Simulation summary

Calculations on a nearest-neighbor $\mathrm{O_{i}}$–$\mathrm{V_{Ca}}$ pair in CaSi$_2$ in No. 166 (in a hole beside the vacant site) with RPBE + defect scattering theory (remark: not checked against measurements; probably only metastable against splitting into two defects) yield a Tr(Δρ$_0$)/(3c) (c → 0) of 64.1 μΩ cm per at.%. Calculations on C on Be's site in wurtzite BeO in P63mc (charge -2, C relaxed off the site, like an interstitial beside a vacancy, no free-carrier scattering, averaged over directions) with r2SCAN + T-matrix and Boltzmann transport (remark: this method missed its lab check on dopants that give free carriers; the defect's scattering is probably a little low) yield a lattice thermal conductivity at 300 K for a defect concentration of 1 × 10¹⁷ cm⁻³ of 353 W/m·K, a κ$_{ph}$ (T = 300 K, n$_{def}$ = 1 × 10¹⁸ cm⁻³) of 344 W/m·K, a 300 K lattice thermal conductivity at a defect density of 1E19 cm-3 of 281 W/m·K, a lattice thermal conductivity (LTC) with 1 × 10^20 defects/cm^3 at T = 300 K of 121 W/m·K and a lattice thermal conductivity κ$_L$ (300 K, 1e21 defects/cm³) of 35.2 W/m·K. Calculations on an O atom (bonded to 2 In and 2 Zn; 3.72 Å from the defect) at an O vacancy (charge +2; the missing O was bonded to 2 In and 2 Zn; nearest metals Zn at 1.8 Å, Zn at 2.0 Å, In at 2.4 Å, In at 2.4 Å and Ga at 3.1 Å) in amorphous indium gallium zinc oxide with an atomic ratio of In:Ga:Zn = 5:1:3 with r²SCAN (remark: not checked against measurements; a learned potential made the glass; includes a lasting rearrangement of the glass; without the cell's charged background, about 0.2 eV higher per unit of positive charge; with the core hole its sign may differ) yield an O 1s BE shift (initial state only) vs. mean O BE of the defect-free film of 0.05 eV and an O 1s BE shift (initial state only, same atom, defective minus pristine) of -0.17 eV. Calculations on a Hf atom (bonded to 10 C and 2 Cl) of intact adsorbed HfCp2Cl2 on pristine TiN (100) facet (areal coverage of 0.86 per square nanometer) with r2SCAN+rVV10 yield a minimum Hf–C bond length of 2.44 angstrom, a maximum Hf–C bond length of 2.52 angstrom, a minimum Hf–Cl bond length of 2.47 angstrom, a maximum Hf–Cl bond length of 2.48 angstrom and a perpendicular height above the outermost heavy atom of the adsorbate-free substrate of 4.2 angstrom. With LAK on r2SCAN geometries, we obtain for Ge (Fd-3m) doped with 0.781 at.% substitutional V (3.4×10²⁰ cm⁻³) (periodic neutral impurities, r2SCAN lattice of the undoped host, spin-orbit coupling neglected, conduction band minimum taken at the L point) (remark: not checked against measurements) a dopant-induced shift of the lowest split conduction-band-edge level in the minority spin channel of 0.029 eV, a spectral weight w of the lowest-lying sublevel of the minority-spin conduction-band edge of 83 %, a ΔE on doping, 2nd-lowest split CBM level (minority spin) of 0.137 eV and a host CBM character of the second-lowest CBM-derived minority-spin level of 11 %. Calculations on the reaction HCl(g) → HCl(surface, split or whole) on rutile-type GeO$_2$(110) slab with 1.9 HCl per nm² adsorbed on its originally bare surface (1.07 nm² supercell) with RPBE//r2SCAN+rVV10 (remark: not checked against measurements; sensitive to the slab's thickness) yield a coverage-averaged reaction energy, 0 → this coverage of -0.92 eV and a mean energy change of the reaction on going from 0.9 nm⁻² to this coverage of -0.91 eV. With HSE, we obtain for a nearest-neighbor $\mathrm{In_{Ga}}$–$\mathrm{Ga_{i}}$ pair in monoclinic Ga$_2$O$_3$ (minimum-energy configuration at every charge state) (remark: not checked against measurements) a relaxation volume (charge state +3, electron reservoir at the VBM) of 19.3 Å3, a V$_{rel}$ (q = +3, E$_F$ = CBM) of 41.5 Å3, a slope of defect formation energy vs. (001) biaxial tensile strain, charge state +3, Fermi level at VBM of -199 meV/% and a slope of defect formation energy vs. tensile strain, uniaxial stress along [100], charge +3, Fermi level at the valence band edge of -85 meV/%. With HSE, we obtain for O diffusing interstitially in zinc-blende ZnTe (path: the lowest for long-range travel, charge 0) (remark: not checked against measurements) a minimum eigenvalue of ΔP$_{ij}$ = P$_{ij}$(saddle) − ⟨P$_{ij}$(ground state)⟩, averaged over orientations, P being the elastic dipole tensor (positive for expansion) of -1.5 eV, an intermediate principal component of the activation elastic dipole, saddle point minus orientation-averaged ground state (positive if it expands the crystal) of -1.1 eV and a highest principal value of the activation elastic dipole tensor (saddle point minus orientation-averaged ground state, positive for expansion) of 1.3 eV. Calculations on a nearest-neighbor $\mathrm{B_{C}}$–$\mathrm{P_{C}}$ pair in 4H-SiC (4H polytype, charge state +1, S = 1/2, both on quasi-cubic C sites, approximately C1 symmetry) with HSE yield a sum of B atomic spin populations of 0.33 electrons, a sum of C atomic spin populations of 0.36 electrons, a sum of P atomic spin populations of 0.09 electrons and a sum of Si atomic spin populations of 0.22 electrons. Calculations on an In atom (bonded to 6 O; 3.47 Å from the defect) at interstitial H (charge -1; as a hydroxyl; nearest metals Ga at 2.6 Å, Ga at 2.7 Å, Ga at 2.8 Å, Ga at 2.9 Å and Ga at 3.0 Å) in amorphous In-Ga-O with In:Ga = 1:5 with r²SCAN (remark: not checked against measurements; a learned potential made the glass; metals trap two of the electrons, and in HSE06 such forms are almost never as stable as charge +1; includes a lasting rearrangement of the glass; without the cell's charged background, about 0.2 eV higher per unit of positive charge; with the core hole its sign may differ) yield an In 1s BE shift (initial state only) vs. mean In BE of the defect-free film of 0.23 eV and an In 1s BE shift (initial state only, same atom, defective minus pristine) of 0.41 eV. Calculations on a $\mathrm{Mo_{Si}}$ center in TiSi in No. 62 with PBEsol on r2SCAN geometries (remark: not checked against measurements) yield a defect formation energy of dissolved Mo, chemical potentials fixed by bulk Mo and bulk Si of 3.03 eV. Calculations on a single Ta adatom at a close-packed step on vicinal Ir(100) with transition-state theory on r2SCAN+rVV10 (remark: this method missed its lab check on barriers; the prefactor is assumed, and may be tenfold off) yield a step-down rate per path via exchange with a step-edge atom at 25 °C of 3.9e-10 s⁻¹, a step-down rate per path via exchange with a step-edge atom at 100 °C of 9.2e-06 s⁻¹, a step-down rate per path via exchange with a step-edge atom at 250 °C of 0.90 s⁻¹ and a step-down rate per path via exchange with a step-edge atom at 400 °C of 520 s⁻¹. Calculations on 2H-WSe2 (P63/mmc) with F on 6.25% of the Se sites (2.0×10²¹ cm⁻³) (bulk layered crystal, periodic array of neutral dopants, at the undoped r2SCAN+rVV10 lattice, site symmetry m, no spin-orbit coupling) with HSE06 on r2SCAN+rVV10 geometries (remark: not checked against measurements; another form is close in energy, and other methods may prefer it) yield a doping-induced conduction band edge shift ΔE$_c$ for the lowest split level (majority spin) of -0.030 eV, a spectral weight of the lowest majority-spin level of the split conduction band minimum of 45 %, a majority-spin energy shift due to doping of the second-lowest-lying level of the split conduction band bottom of 0.011 eV, a majority-spin spectral weight of the second-lowest level of the split bottom of the conduction band of 8 %, a ΔE on doping of the third-lowest level into which the CB edge splits, majority spin of 0.163 eV and a share of spectral weight in the third-lowest sublevel of the split CBM, majority spin of 21 %. With HSE06 on r2SCAN geometries, we obtain for an O atom (bonded to 2 Ga; to 3 Ga without the defect; 1.58 Å from the defect) at interstitial H (charge +1; as a hydroxyl; nearest metals Ga at 2.3 Å, Zn at 2.4 Å, Zn at 2.4 Å, Ga at 2.7 Å and Ga at 3.0 Å) in amorphous In-Ga-Zn oxide (In:Ga:Zn = 1:4:1) (remark: such values missed their lab check; a learned potential made the glass; the sign means little, as η is near 1) a nuclear quadrupole coupling constant C_Q of ¹⁷O of 4.23 MHz. Calculations on the recoil ejection of F from the surface of hydroxylated α-Al2O3(0001), with 15.3 bridging OH per nm², then modified (added HF: 0.7 per nm²) (F recoil perpendicular to and away from the surface, site 3.22 Å below the outermost atom, 2 F–Al surface bonds, cell area 1.37 nm², 0 K) with r²SCAN yield a mean F-Al bond length between it and the substrate before the kick of 1.84 angstrom, a q$_{Bader}$ of the kicked F (before the kick) of -0.89 e and an avg. Bader charge (bonded Al neighbors, pre-kick) of 2.51 e. With r²SCAN, we obtain for an O atom (bonded to 1 Ga and 2 Zn; 3.87 Å from the defect) at an O vacancy (charge 0; the missing O was bonded to 1 Ga and 2 Zn; nearest metals Zn at 1.6 Å, Ga at 1.6 Å, Zn at 2.1 Å, Zn at 3.3 Å and Ga at 3.3 Å) in amorphous In-Ga-Zn oxide (In:Ga:Zn = 1:1:2) (remark: not checked against measurements; a learned potential made the glass; includes a lasting rearrangement of the glass; with the core hole its sign may differ) an O 1s BE shift (initial state only) vs. mean O BE of the defect-free film of -0.14 eV and an O 1s BE shift (initial state only, same atom, defective minus pristine) of 0.20 eV.